r2SCAN run on moly disilicide (MoSi2) in P6_222, No. 180, cleavage along the (0001) plane, C40-type, cleavage between two mixed Mo–Si planes spaced 2.19 Å apart (remark: treated as a metal, though r2SCAN gives it a small gap) finished: rigid separation energy (at a rigid opening of 0.15 Å) = 0.174 J/m², rigid separation energy (at a rigid opening of 0.3 Å) = 0.581 J/m², rigid separation energy (at a rigid opening of 0.45 Å) = 1.092 J/m², rigid separation energy (at a rigid opening of 0.5 Å) = 1.269 J/m², rigid separation energy (at a rigid opening of 0.6 Å) = 1.621 J/m², rigid separation energy (at a rigid opening of 0.8 Å) = 2.284 J/m²
r2SCAN run on elemental ruthenium (Ru) in P6_3/mmc, No. 194, (0001) cleavage through a layer of substitutional Al on Ru sites, Γ_Al = 5.26 nm⁻² (1 per 3 primitive 2D cells), cell charge q = 0, cleaved between atomic planes spaced by 2.13 Å finished: rigid separation energy (at a rigid opening of 2.2 Å) = 4.552 J/m², rigid separation energy (rigidly separated, far apart) = 4.980 J/m²